Crystal & Symmetry & Case & Theory & Density of states within about 0.4 eV of the Fermi energy [states/eV per atom] \\
\hline
BaPd3Ga4 & P4/mmm & neutral Ba self-interstitial (Ba(i)), cell size N_atoms = 32 & LDA & 0.466 \\